First-principles data

Hf3Sn5B4N4 (space group Cm, monoclinic) was studied in AM05 (remark: doubtful: it includes the strain energy of another functional's geometry), where its energy of mixing from Hf2BN and Sn2BN in the Cmcm structure equals 66.73 meV/atom.